Simulation summary

HSE06 on r2SCAN geometries gives an O atom (bonded to 2 In and 1 Zn at 1.96 to 2.08 Å) in amorphous phase of In-Ga-Zn-O with 2:3:1 cation stoichiometry (defect-free, quenched sample 7) (remark: such values missed their lab check; a learned potential made the glass) a quadrupole coupling C_Q of ¹⁷O of 5.00 MHz. r2SCAN predicts that an O atom (bonded to 1 In and 3 Zn; 3.05 Å from the defect) at interstitial H (charge -1; as H on metal; nearest metals Zn at 1.6 Å, In at 1.9 Å, Zn at 2.2 Å, In at 3.2 Å and In at 3.2 Å) in a-In-Zn-O (cation ratio In:Zn = 1:1) (remark: such values missed their lab check; a learned potential made the glass; usually not the lowest form at this charge; the sign means little, as η is near 1) has a quadrupole coupling C_Q of ¹⁷O of -0.84 MHz and a field-gradient asymmetry η of 0.92. r2SCAN gives an O atom (bonded to 3 In and 1 Ga; 2.85 Å from the defect) at an O vacancy (charge +2; the missing O was bonded to 4 In; nearest metals In at 2.5 Å, In at 2.6 Å, In at 2.7 Å, In at 2.8 Å and Ga at 2.9 Å) in a-In-Ga-O (cation ratio In:Ga = 3:1) (remark: such values missed their lab check; a learned potential made the glass; the sign means little, as η is near 1) a quadrupole coupling C_Q of ¹⁷O of 2.89 MHz and a field-gradient asymmetry η of 0.91. HSE06 on r2SCAN geometries gives an O atom (bonded to 4 In; 2.59 Å from the defect) at an O vacancy (charge +2; the missing O was bonded to 3 In and 2 Zn; nearest metals In at 2.3 Å, Zn at 2.5 Å, In at 2.5 Å, Zn at 2.5 Å and In at 2.6 Å) in amorphous phase of In-Ga-Zn-O with 4:1:1 cation stoichiometry (remark: such values missed their lab check; a learned potential made the glass; includes a lasting rearrangement of the glass) a quadrupole coupling C_Q of ¹⁷O of 3.85 MHz. HSE06 on r2SCAN geometries gives an O atom (bonded to 2 In and 1 Ga; to 2 In, 1 Ga and 1 Zn without the defect; 2.65 Å from the defect) at an O vacancy holding one H (charge -1; as H on metal; the missing O was bonded to 1 In, 1 Ga and 1 Zn; nearest metals In at 1.7 Å, Ga at 1.8 Å, Ga at 2.7 Å, Ga at 3.1 Å and In at 3.7 Å) in amorphous In-Ga-Zn oxide (In:Ga:Zn = 3:2:1) (remark: such values missed their lab check; a learned potential made the glass; metals trap two of the electrons, and in HSE06 such forms are almost never as stable as charge +1; includes a lasting rearrangement of the glass) a quadrupole coupling C_Q of ¹⁷O of 5.88 MHz. r2SCAN predicts that an O atom (bonded to 3 Ga; 3.76 Å from the defect) at interstitial H (charge +1; as a hydroxyl; nearest metals Ga at 2.5 Å, In at 2.6 Å, Ga at 2.6 Å, In at 2.6 Å and Ga at 2.7 Å) in amorphous In-Ga oxide (In:Ga = 1:5) (remark: such values missed their lab check; a learned potential made the glass) has a quadrupole coupling C_Q of ¹⁷O of 6.74 MHz and a field-gradient asymmetry η of 0.08. r2SCAN gives an O atom (bonded to 4 Zn; 3.44 Å from the defect) at interstitial H (charge -1; as H on metal; nearest metals Zn at 1.7 Å, Zn at 1.8 Å, Zn at 2.9 Å, Zn at 3.0 Å and Ga at 3.1 Å) in a-Ga-Zn-O (cation ratio Ga:Zn = 1:5) (remark: such values missed their lab check; a learned potential made the glass; usually not the lowest form at this charge) a quadrupole coupling C_Q of ¹⁷O of 2.58 MHz and a field-gradient asymmetry η of 0.27. r2SCAN gives an O atom (bonded to 2 In, 1 Ga and 1 Zn; 3.99 Å from the defect) at interstitial H (charge +1; as a hydroxyl; nearest metals Zn at 2.4 Å, In at 2.5 Å, Zn at 2.7 Å, In at 2.8 Å and Ga at 2.8 Å) in amorphous phase of In-Ga-Zn-O with 3:1:2 cation stoichiometry (remark: such values missed their lab check; a learned potential made the glass; the sign means little, as η is near 1) a quadrupole coupling C_Q of ¹⁷O of 2.24 MHz and a field-gradient asymmetry η of 0.99. r2SCAN predicts that an O atom (bonded to 1 Ga and 2 Zn; 3.28 Å from the defect) at an O vacancy with one H 3.5 Å away (charge -1; as H on metal; the missing O was bonded to 1 In and 3 Zn; the metals nearest to the vacant site are In at 1.6 Å, In at 1.8 Å, Zn at 2.0 Å, Zn at 3.6 Å and In at 3.9 Å) in amorphous InGaZnO4 quenched at 270 K/ps (remark: such values missed their lab check; a learned potential made the glass; metals trap two of the electrons, and in HSE06 such forms are almost never as stable as charge +1; includes a lasting rearrangement of the glass) has a quadrupole coupling C_Q of ¹⁷O of 4.35 MHz and a field-gradient asymmetry η of 0.23. HSE06 on r2SCAN geometries predicts that an O atom (bonded to 2 In and 2 Ga; 2.93 Å from the defect) at interstitial H (charge +1; as a hydroxyl; nearest metals Ga at 2.5 Å, Ga at 2.5 Å, Ga at 3.3 Å, Zn at 3.4 Å and Ga at 3.5 Å) in amorphous phase of In-Ga-Zn-O with 1:3:2 cation stoichiometry (remark: such values missed their lab check; a learned potential made the glass) has a quadrupole coupling C_Q of ¹⁷O of 1.03 MHz. HSE06 on r2SCAN geometries predicts that an O atom (bonded to 2 In and 2 Ga; 3.84 Å from the defect) at interstitial H (charge -1; as H on metal; nearest metals Ga at 1.7 Å, Ga at 2.0 Å, In at 3.1 Å, In at 3.1 Å and In at 3.3 Å) in a-In-Ga-O (cation ratio In:Ga = 1:1) (remark: such values missed their lab check; a learned potential made the glass; usually not the lowest form at this charge) has a quadrupole coupling C_Q of ¹⁷O of 3.07 MHz. HSE06 on r2SCAN geometries predicts that an O atom (bonded to 2 Ga and 2 Zn; 2.79 Å from the defect) at interstitial H (charge -1; as H on metal; nearest metals Ga at 1.6 Å, Ga at 2.5 Å, Zn at 2.7 Å, Ga at 2.8 Å and Zn at 3.0 Å) in a-Ga-Zn-O (cation ratio Ga:Zn = 1:1) (remark: such values missed their lab check; a learned potential made the glass; usually not the lowest form at this charge; includes a lasting rearrangement of the glass; the sign means little, as η is near 1) has a quadrupole coupling C_Q of ¹⁷O of -3.34 MHz.